Computed values

## Co3 Ge2 Mo1 Si2 in P1
r2SCAN results
mean distance from Ge to its 13 nearest neighbours: 2.687 Å